Computed values

Calculations on KRbCd2Ir2Cl12 (C2) with r²SCAN yield a shortest distance from Rb to its first shell of neighbours of 3.216 Å and a longest distance from Rb to its first shell of neighbours of 3.230 Å.